First-principles data

1. Bi<sub>2</sub>La (space group Pnma, #62): SG4 density of states N(E) averaged over approximately E<sub>F</sub> ± 0.4 eV 0.512 states/eV per atom